First-principles data

formula & system & theory & remark & C_Q (e²qQ/h) of ⁷¹Ga [MHz] \\
\hline
amorphous phase of InGaZnO4 (270 K/ps quench) & Ga atom (bonded to 5 O at 1.82 to 2.15 Å), defect-free, quenched sample 6 & LAK on r2SCAN geometries & such values missed their lab check; a learned potential made the glass & -17.6 \\